a slab model of the antipolar orthorhombic Pbca ZrO2 (001) surface (free-standing, 6 cation layers) (indexed using lattice constants 10.1 × 5.3 × 5.1 Å, uncoated, 1 V_O and 2 Zr-site Gd per lateral cell of 53 Å², dopants confined to the outermost cation plane) was studied in r2SCAN on r2SCAN+rVV10 geometries (remark: the same calculation in r2SCAN+rVV10 missed its lab check; includes a lasting rearrangement of the host; the doped film is only metastable with the dopants in the middle; includes a rearrangement of a face with the dopants in the middle), where its ΔE_seg with respect to the film centre (negative favours segregation) equals -0.576 eV per Gd.